DFT results

monoclinic ScZrTe₄ (No. 10) by r2SCAN+rVV10 → free-carrier plasma frequency 3.28 eV, vF,rms 5.99 ×10⁵ m/s, ρ0 × λ 28.9 ×10⁻¹⁶ Ω m², minimum unscreened plasma frequency 2.62 eV, max. plasma freq. 3.59 eV, ρ0λ along the best axis 24.3 ×10⁻¹⁶ Ω m²